[DFT-LDA] W3Ru (Pm-3n), Nb substituting for W, 1 in 24 (remark: doubtful: it includes the strain energy of another functional's geometry): substitution energy = -0.30 eV
[DFT (r2SCAN)] CaSb2O4 (C2/m) (remark: doubtful: it relaxed to a cell whose proportions differ from the given one's by over 8%): shear modulus (Hill average) = 22.22 GPa, Young's modulus (Hill average) = 53.10 GPa, Poisson's ratio (Hill average) = 0.195, longitudinal speed of sound in a polycrystal = 3.453 km/s, transverse speed of sound in a polycrystal = 2.126 km/s, elastic Debye temperature = 272.8 K
[DFT-LDA] hexagonal GST147 (P-3m1), Al-for-Sb substitution (AlSb) (site 2 of 2), 1 out of 16 (remark: doubtful: it includes the strain energy of another functional's geometry): substitution energy = -0.51 eV
[DFT (r2SCAN)] MnRu2As (P4/mmm), neutral Mn on the Ru site (MnRu), 32-atom host supercell (remark: doubtful): density of states within about 0.4 eV of the Fermi level = 0.535 states/eV per atom, spin polarisation near the Fermi level = 53.80 %, net spin moment of the cell = 28.38 μB, largest spin moment on one atom = 3.679 μB
[DFT-LDA] Pd4AuSn (C2/m), (110) surface, 14.2 Å film: work function = 5.01 eV
[DFT (PBEsol)] MnRuP4 (P2/m): magnetic moment = 0.16 μB per atom
[WC] (10-10)-oriented InSbTe2 surface (R-3m), 6.4 Å thick (remark: doubtful: it includes the strain energy of another functional's geometry): surface energy = 0.41 J/m²
[HISS] Ta3AsP2 (P-6m2): calculated band gap = 0.00 eV